Simulation summary

beta-carborundum, La atom occupying a Si lattice site, charge -1, no free-carrier scattering, 1e20 defects/cm³ / HSE06 (partly with r2SCAN force constants) + T-matrix and Boltzmann transport (remark: the same calculation in r2SCAN missed its lab check on dopants that give free carriers; may not be converged in the phonon mesh; from a small supercell, whose images affect the defect strongly) / κ_lat at 300 K with the defects modeled as pure mass disorder: 201 W/mK